First-principles data

| Compound | Symmetry | Case | Functional | Remark | Result |
|---|---|---|---|---|---|
| wurtzite AlN | P63mc, no. 186 | chlorine substituting for nitrogen (Cl_N), total magnetic moment 0 μB for q = +2 and 1 μB for q = +1 | HISS | such values missed their lab check | relaxation energy (charge +2, from the geometry of charge +1) 1.50 eV; Huang Rhys factor (charge +2, from the geometry of charge +1) 25; effective phonon energy (charge +2, along the +2/+1 configuration coordinate) 55 meV; effective phonon energy (charge +1, along the +2/+1 configuration coordinate) 59 meV; emission width at 0 K (hole capture at charge +1) 0.71 eV |
| beta-Si3N4 | P63/m | interstitial O next to interstitial O, net spin 1 μB at charge -1 and 0 μB at charge -2 | r2SCAN meta-GGA | from an extrapolated curve; such values missed their lab check | relaxation energy (charge -1, from the geometry of charge -2) 1.44 eV; Huang Rhys factor (charge -1, from the geometry of charge -2) 35 |
| 4H-SiC | - | zinc substituting for silicon (Zn_Si), Si(h) site, total magnetization 3 μ_B (q = +1) and 2 μ_B (q = 0) | r2SCAN meta-GGA | the spin is unsure; one charge would lose its carrier to a band; such values missed their lab check | relaxation energy (charge +1, from the geometry of charge 0) 0.20 eV; Huang Rhys factor (charge +1, from the geometry of charge 0) 3.5; effective phonon energy (charge +1, along the +1/0 configuration coordinate) 41 meV; relaxation energy (charge 0, from the geometry of charge +1) 0.23 eV; Huang Rhys factor (charge 0, from the geometry of charge +1) 3.6; effective phonon energy (charge 0, along the +1/0 configuration coordinate) 50 meV |
| anatase TiO2 | - | iron substituting for titanium (Fe_Ti), total magnetic moment 3 μB for q = +1 and 4 μB for q = 0 | r2SCAN meta-GGA | the same atoms are lower as another defect; such values missed their lab check | relaxation energy (charge +1, from the geometry of charge 0) 0.82 eV; Huang Rhys factor (charge +1, from the geometry of charge 0) 13; effective phonon energy (charge +1, along the +1/0 configuration coordinate) 52 meV; relaxation energy (charge 0, from the geometry of charge +1) 0.94 eV; Huang Rhys factor (charge 0, from the geometry of charge +1) 15; effective phonon energy (charge 0, along the +1/0 configuration coordinate) 57 meV |
| α-Al2O3 | - | carbon–vacancy defect pair (C_Al–Va_O), total magnetic moment 0 μB for q = +3 and 1 μB for q = +2, metastable configuration at q = +3 | DD-r2SCAN | one charge is never the lowest (negative U); such values missed their lab check | relaxation energy (charge +3, from the geometry of charge +2) 2.56 eV; Huang Rhys factor (charge +3, from the geometry of charge +2) 33; effective phonon energy (charge +3, along the +3/+2 configuration coordinate) 73 meV; relaxation energy (charge +2, from the geometry of charge +3) 2.55 eV; Huang Rhys factor (charge +2, from the geometry of charge +3) 31; effective phonon energy (charge +2, along the +3/+2 configuration coordinate) 80 meV |
| diamond cubic Si | Fd-3m, no. 227 | carbon–nitrogen defect pair (C_Si–N_Si), total magnetic moment 1 μB for q = 0 and 0 μB for q = -1 | r2SCAN meta-GGA | such values missed their lab check | relaxation energy (charge 0, from the geometry of charge -1) 0.08 eV; Huang Rhys factor (charge 0, from the geometry of charge -1) 2.3; effective phonon energy (charge 0, along the 0/-1 configuration coordinate) 34 meV; relaxation energy (charge -1, from the geometry of charge 0) 0.09 eV; Huang Rhys factor (charge -1, from the geometry of charge 0) 2.4; effective phonon energy (charge -1, along the 0/-1 configuration coordinate) 36 meV |
| wurtzite ZnO | P63mc, no. 186 | tellurium substituting for oxygen (Te_O), total magnetic moment 1 μB for q = +1 and 0 μB for q = 0 | HISS | such values missed their lab check | relaxation energy (charge +1, from the geometry of charge 0) 0.69 eV; Huang Rhys factor (charge +1, from the geometry of charge 0) 23; effective phonon energy (charge +1, along the +1/0 configuration coordinate) 23 meV; relaxation energy (charge 0, from the geometry of charge +1) 0.74 eV; Huang Rhys factor (charge 0, from the geometry of charge +1) 23; effective phonon energy (charge 0, along the +1/0 configuration coordinate) 26 meV |
| bixbyite In2O3 | Ia-3, no. 206 | titanium–vacancy defect pair (Ti_In–Va_In), In sites: CN = 6 to O, d_avg = 2.18 Å, and CN = 6 to O, d_avg = 2.19 Å, M = 2 μB (q = +2), 1 μB (q = +1) | r2SCAN meta-GGA | the same atoms are lower as another defect; one charge would lose its carrier to a band; from an extrapolated curve; such values missed their lab check | relaxation energy (charge +2, from the geometry of charge +1) 0.47 eV; Huang Rhys factor (charge +2, from the geometry of charge +1) 14 |
| monoclinic ZrO2 | - | beryllium substituting for zirconium (Be_Zr), total magnetic moment 1 μB for q = -1 and 0 μB for q = -2 | HSE06 hybrid DFT | it has rearranged away from the named sites; one charge is never the lowest (negative U); from an extrapolated curve; such values missed their lab check | relaxation energy (charge -1, from the geometry of charge -2) 1.14 eV; Huang Rhys factor (charge -1, from the geometry of charge -2) 28 |
| cubic ZnTe | - | copper substituting for zinc (Cu_Zn), total magnetic moment 1 μB for q = 0 and 0 μB for q = -1 | DD-r2SCAN | such values missed their lab check | relaxation energy (charge 0, from the geometry of charge -1) 0.08 eV; Huang Rhys factor (charge 0, from the geometry of charge -1) 5.9; effective phonon energy (charge 0, along the 0/-1 configuration coordinate) 11 meV; relaxation energy (charge -1, from the geometry of charge 0) 0.10 eV; Huang Rhys factor (charge -1, from the geometry of charge 0) 6.6; effective phonon energy (charge -1, along the 0/-1 configuration coordinate) 12 meV |
| beta-Ga2O3 | - | magnesium–vacancy defect pair (Mg_Ga–Va_Ga), at Ga sites with 4 O neighbors (average 1.84 Å) and 4 O neighbors (average 1.84 Å), spin moment 1 μB in the +1 charge state and 2 μB in the 0 charge state, with the 0 charge state in a metastable structure | DD-r2SCAN | the same atoms are lower as another defect; one charge is never the lowest (negative U); the pair isn't bound at some charges; such values missed their lab check | relaxation energy (charge +1, from the geometry of charge 0) 1.71 eV |
| zinc blende GaAs | - | tantalum substituting for gallium (Ta_Ga), total magnetic moment 0 μB for q = +2 and 1 μB for q = +1 | HISS | such values missed their lab check | relaxation energy (charge +2, from the geometry of charge +1) 0.14 eV; Huang Rhys factor (charge +2, from the geometry of charge +1) 6.0; effective phonon energy (charge +2, along the +2/+1 configuration coordinate) 22 meV; relaxation energy (charge +1, from the geometry of charge +2) 0.14 eV; Huang Rhys factor (charge +1, from the geometry of charge +2) 5.9; effective phonon energy (charge +1, along the +2/+1 configuration coordinate) 23 meV |
| zinc-blende GaP | F-43m | Ga on P's site, net spin 2 μB at charge 0 and 1 μB at charge -1 | HSE06 hybrid DFT | the spin is unsure; such values missed their lab check | relaxation energy (charge 0, from the geometry of charge -1) 0.26 eV; Huang Rhys factor (charge 0, from the geometry of charge -1) 13; effective phonon energy (charge 0, along the 0/-1 configuration coordinate) 19 meV; relaxation energy (charge -1, from the geometry of charge 0) 0.29 eV; Huang Rhys factor (charge -1, from the geometry of charge 0) 13; effective phonon energy (charge -1, along the 0/-1 configuration coordinate) 22 meV |
| zircon-type HfSiO4 | - | nitrogen substituting for oxygen (N_O), total magnetic moment 1 μB for q = +2 and 0 μB for q = +1, metastable configuration at q = +2 | DD-r2SCAN | one charge is never the lowest (negative U); the same atoms are lower as another defect; the spin is unsure; such values missed their lab check | relaxation energy (charge +2, from the geometry of charge +1) 1.48 eV; Huang Rhys factor (charge +2, from the geometry of charge +1) 34; effective phonon energy (charge +2, along the +2/+1 configuration coordinate) 38 meV; relaxation energy (charge +1, from the geometry of charge +2) 1.56 eV; Huang Rhys factor (charge +1, from the geometry of charge +2) 34; effective phonon energy (charge +1, along the +2/+1 configuration coordinate) 41 meV |
| monoclinic HfO2 | - | tungsten–hydrogen defect pair (W_Hf–H_i), total magnetic moment 0 μB for q = +3 and 1 μB for q = +2 | HISS | the pair isn't bound at some charges; such values missed their lab check | relaxation energy (charge +3, from the geometry of charge +2) 0.98 eV; Huang Rhys factor (charge +3, from the geometry of charge +2) 17; effective phonon energy (charge +3, along the +3/+2 configuration coordinate) 50 meV; relaxation energy (charge +2, from the geometry of charge +3) 1.02 eV; Huang Rhys factor (charge +2, from the geometry of charge +3) 18; effective phonon energy (charge +2, along the +3/+2 configuration coordinate) 49 meV |
| Si2N2O | Cmc21, no. 36 | bismuth substituting for silicon (Bi_Si), total magnetic moment 0 μB for q = -1 and 1 μB for q = -2 | HSE06 hybrid DFT | it has rearranged away from the named sites; one charge is never the lowest (negative U); such values missed their lab check | relaxation energy (charge -1, from the geometry of charge -2) 1.31 eV; Huang Rhys factor (charge -1, from the geometry of charge -2) 60; effective phonon energy (charge -1, along the -1/-2 configuration coordinate) 18 meV; relaxation energy (charge -2, from the geometry of charge -1) 1.26 eV; Huang Rhys factor (charge -2, from the geometry of charge -1) 72; effective phonon energy (charge -2, along the -1/-2 configuration coordinate) 14 meV |
| hexagonal GaN | - | iron–nitrogen defect pair (Fe_Ga–N_i), total magnetic moment 4 μB for q = +2 and 3 μB for q = +1 | DD-r2SCAN | may be a broken-symmetry spin state; such values missed their lab check | relaxation energy (charge +2, from the geometry of charge +1) 0.83 eV; Huang Rhys factor (charge +2, from the geometry of charge +1) 30; effective phonon energy (charge +2, along the +2/+1 configuration coordinate) 24 meV; relaxation energy (charge +1, from the geometry of charge +2) 1.19 eV; Huang Rhys factor (charge +1, from the geometry of charge +2) 28; effective phonon energy (charge +1, along the +2/+1 configuration coordinate) 39 meV |
| quartz (SiO2) | P3221, no. 154 | carbon–phosphorus defect pair (C_O–P_Si), total magnetic moment 0 μB for q = +3 and 1 μB for q = +2 | r2SCAN meta-GGA | one charge is never the lowest (negative U); the pair isn't bound at some charges; an unsure charge correction; such values missed their lab check | relaxation energy (charge +3, from the geometry of charge +2) 1.62 eV; relaxation energy (charge +2, from the geometry of charge +3) 2.76 eV |
| tetragonal TiSrO3 | - | osmium substituting for titanium (Os_Ti), total magnetic moment 1 μB for q = -1 and 0 μB for q = -2 | HSE06 hybrid DFT | depends on the cell's size; may include a distortion of the host itself; such values missed their lab check | relaxation energy (charge -1, from the geometry of charge -2) 0.55 eV; Huang Rhys factor (charge -1, from the geometry of charge -2) 10; effective phonon energy (charge -1, along the -1/-2 configuration coordinate) 35 meV; relaxation energy (charge -2, from the geometry of charge -1) 0.55 eV; Huang Rhys factor (charge -2, from the geometry of charge -1) 11; effective phonon energy (charge -2, along the -1/-2 configuration coordinate) 34 meV |
| rutile SnO2 | P42/mnm, no. 136 | osmium substituting for tin (Os_Sn), total magnetic moment 3 μB for q = +1 and 2 μB for q = 0 | DD-r2SCAN | such values missed their lab check | relaxation energy (charge +1, from the geometry of charge 0) 0.73 eV; Huang Rhys factor (charge +1, from the geometry of charge 0) 14; effective phonon energy (charge +1, along the +1/0 configuration coordinate) 42 meV; relaxation energy (charge 0, from the geometry of charge +1) 0.73 eV; Huang Rhys factor (charge 0, from the geometry of charge +1) 14; effective phonon energy (charge 0, along the +1/0 configuration coordinate) 42 meV |
| rutile GeO2 | - | manganese substituting for germanium (Mn_Ge), total magnetic moment 3 μB for q = 0 and 4 μB for q = -1 | HISS | such values missed their lab check | relaxation energy (charge 0, from the geometry of charge -1) 1.20 eV; Huang Rhys factor (charge 0, from the geometry of charge -1) 17; effective phonon energy (charge 0, along the 0/-1 configuration coordinate) 66 meV; relaxation energy (charge -1, from the geometry of charge 0) 1.31 eV; Huang Rhys factor (charge -1, from the geometry of charge 0) 18; effective phonon energy (charge -1, along the 0/-1 configuration coordinate) 67 meV |
| A-La2O3 | - | carbon substituting for oxygen (C_O), total magnetic moment 1 μB for q = +1 and 2 μB for q = 0, metastable configuration at q = 0 | DD-r2SCAN | one charge is never the lowest (negative U); such values missed their lab check | relaxation energy (charge +1, from the geometry of charge 0) 1.20 eV; Huang Rhys factor (charge +1, from the geometry of charge 0) 49; effective phonon energy (charge +1, along the +1/0 configuration coordinate) 20 meV; effective phonon energy (charge 0, along the +1/0 configuration coordinate) 20 meV |
| 2H-WS2 | - | nitrogen substituting for sulfur (N_S), total magnetic moment 1 μB for q = 0 and 0 μB for q = -1 | DD-r2SCAN | depends on the cell's size; such values missed their lab check | relaxation energy (charge 0, from the geometry of charge -1) 0.02 eV; Huang Rhys factor (charge 0, from the geometry of charge -1) 0.71; effective phonon energy (charge 0, along the 0/-1 configuration coordinate) 22 meV; relaxation energy (charge -1, from the geometry of charge 0) 0.02 eV; Huang Rhys factor (charge -1, from the geometry of charge 0) 0.74; effective phonon energy (charge -1, along the 0/-1 configuration coordinate) 23 meV |
| 2H-WSe2 | - | titanium substituting for tungsten (Ti_W), total magnetic moment 0 μB for q = 0 and 1 μB for q = -1 | r2SCAN meta-GGA | the spin is unsure; such values missed their lab check | relaxation energy (charge 0, from the geometry of charge -1) 0.01 eV; Huang Rhys factor (charge 0, from the geometry of charge -1) 0.35; effective phonon energy (charge 0, along the 0/-1 configuration coordinate) 17 meV; relaxation energy (charge -1, from the geometry of charge 0) 0.01 eV; Huang Rhys factor (charge -1, from the geometry of charge 0) 0.36; effective phonon energy (charge -1, along the 0/-1 configuration coordinate) 17 meV |